Simulation summary

With r2SCAN+rVV10//rev-vdW-DF2, we obtain for the reaction Ir(EtCp)(cod)* + O* → Ir(cyclo[CCH2CH2CHCHCH2CH2CH])(EtCp)* + OH* on Ir(211) (cod: 1,5-cyclooctadiene) (remark: the same calculation in rev-vdW-DF2 missed its lab check; an adsorbate's ring lies on the surface, and has nearly left its metal; the barrier may be far too high, as the path may not begin at the reactant's lowest pose) an E_TS − E_IS, with the reactants adsorbed separately as the initial state of 1.06 eV.